Calculated properties

HgCdSSe (space group P3m1), neutral point defect V(Se) (site 2 of 3), periodic cell with 36 atoms by r²SCAN → mean radial displacement of the defect's first coordination shell (positive outward) -0.401 angstrom, largest atomic shift in the host crystal 0.704 angstrom
Cr3Si-type SnMo3 by WC → density of states within about 0.4 eV of the Fermi energy 0.596 states/eV per atom
CrAuTe2 (space group R-3m), (11-20) slab, slab thickness = 7.9 Å by r²SCAN → surface energy 0.44 J/m²
AlNb4C2 (space group Cmcm), point defect Ge(Al), sublattice concentration 1/4 by PBEsol (remark: doubtful: it relaxed to a cell whose proportions differ from the given one's by over 8%) → substitutional energy -0.63 eV
Hf5CN4 (space group I4/mmm), (001) surface, 11.3 Å film by PBEsol → density of states within about 0.2 eV of the Fermi energy 0.327 states/eV per atom
Hf5Te4 (space group I4/m), W substituting for Hf (13-fold site), 1 in 15 by LDA (remark: doubtful: it includes the strain energy of another functional's geometry) → substitutional energy 1.95 eV
TaZrBa2O6 (space group Fm-3m) by SG4 → density of states within about 0.4 eV of the Fermi energy 0.188 states/eV per atom, Hill shear modulus 92.06 GPa, VRH-averaged elastic modulus E 235.3 GPa, elastic stiffness coefficient c11 350.9 GPa, elastic stiffness coefficient c12 89.37 GPa, elastic stiffness coefficient c44 72.56 GPa
Mo3TaS7Te (space group P3m1), neutral point defect Mo(i), periodic cell with 36 atoms by GAM → density of states within about 0.4 eV of the Fermi energy 0.280 states/eV per atom
columbium carbide (NbC) (space group P6_3/mmc), neutral point defect V(C) (site 1 of 2), periodic cell with 48 atoms by PBEsol → density of states within about 0.4 eV of the Fermi energy 0.400 states/eV per atom
LuAu4 (space group I4/m), (100) surface, 9.9 Å film by WC → density of states within about 0.2 eV of the Fermi energy 0.382 states/eV per atom
TaAg3Se2Te2 (space group Cmm2), point defect S(Te), sublattice concentration 1/8 by PBEsol → theoretical largest gap near EF 1.305 eV, theoretical energy gap between occupied and unoccupied states 1.305 eV
In3Ti2Hf3 (space group P6_3/mcm), neutral point defect V(In), periodic cell with 32 atoms by r²SCAN → mean radial displacement of the defect's first coordination shell (positive outward) -0.063 angstrom, largest atomic shift in the host crystal 0.135 angstrom
AlS (space group Pnnm) by r2SCAN50 → theoretical energy band gap 4.86 eV
GaCoFeV (space group F-43m), point defect Ge(Ga), x_Ge = 12.5% by r²SCAN (remark: doubtful) → density of states within about 0.4 eV of the Fermi energy 0.560 states/eV per atom, DOS spin polarization near EF 2.78 %, total spin magnetic moment of the cell 8.667 μB, highest spin moment of any atom 1.545 μB
IrCoGe2 (space group P2_1) by LDA → density of states within about 0.4 eV of the Fermi energy 0.546 states/eV per atom
Tl2TiFCl4 (space group P4/mmm), S substituting for Cl, 1 in 16 by PBEsol → density of states within about 0.4 eV of the Fermi energy 0.357 states/eV per atom, DOS spin polarization near EF 89.19 %, total spin magnetic moment of the cell 3 μB, highest spin moment of any atom 0.651 μB
ZrSSe (space group P3m1), As substituting for Se (site 4 of 4), 8.33% As by LDA → theoretical energy gap between occupied and unoccupied states 0.000 eV
niobium(II) oxide (NbO) (space group Pm-3m), (1 1 0) slab, slab thickness = 3.9 Å by PBEsol → work function φ 3.19 eV
Rh4TiMg3 (space group R-3m), (11-20) slab, slab thickness = 6.5 Å by HSE06 → density of states within about 0.2 eV of the Fermi energy 0.323 states/eV per atom
Zr4Hf16C15N (space group Cm) by r2SCAN+SOC → density of states within about 0.4 eV of the Fermi energy 0.277 states/eV per atom
Al4GaN5 (space group I-4), (1 0 0) slab, slab thickness = 3.5 Å by HSE06 → theoretical smallest direct gap 1.821 eV
dichromium carbide (Cr2C) (space group R-3m), point defect P(C), x_P = 25% by LDA → density of states within about 0.4 eV of the Fermi energy 0.792 states/eV per atom
AlRu3NbTi (space group Amm2), (0 1 0) slab, slab thickness = 6.4 Å by vdW-DF-cx → work function φ 4.34 eV
FeRuTi6, (100)-oriented film, approximately 11 Å in thickness, {110}-oriented in the parent tetragonal frame, manganese in place of the outermost iron by HSE06 → theoretical energy band gap 0.00 eV
YHBrI, neutral Y vacancy in a sheet, 36-atom cell by HISS (remark: doubtful) → electron affinity 4.95 eV
NiPtS4 (space group P2/m), nanosheet, 1-layer slab by LDA (remark: doubtful: it includes the strain energy of another functional's geometry) → formation energy -0.40 eV/atom
Mg4SrBa5 (space group P4/mmm), point defect Sn(Mg) (site 1 of 2), sublattice concentration 1/16 by vdW-DF3-opt1 (remark: doubtful: it includes the strain energy of another functional's geometry) → substitutional energy -1.24 eV
PdSrP (space group P-6m2) by rSCAN (remark: doubtful) → density of states within about 0.4 eV of the Fermi energy 0.419 states/eV per atom
AlNiTi2 (space group P4/mmm), neutral point defect V(Ni), periodic cell with 32 atoms by r²SCAN → mean radial displacement of the defect's first coordination shell (positive outward) 0.006 angstrom, largest atomic shift in the host crystal 0.091 angstrom
Ta3Nb2V2N7 (space group P3m1) by LDA (remark: doubtful: it includes the strain energy of another functional's geometry) → formation energy -1.56 eV/atom
In3Mg5Sr2 (space group P-4m2), neutral point defect In(Mg) (site 4 of 4), periodic cell with 30 atoms by HSE12s → density of states within about 0.4 eV of the Fermi energy 0.393 states/eV per atom
Zr2TiS6 (space group P-3m1), neutral S vacancy (site 1 of 3), 36-atom cell by r2SCAN+D3(BJ) → total spin magnetic moment of the cell 2 μB, highest spin moment of any atom 0.541 μB